Simulation summary

crystal & symmetry & method & surface energy per unit area [J/m2] \\
\hline
(110)-oriented cubic Ra2PdAu surface & Fm-3m, cubic & r2SCAN & 0.5 \\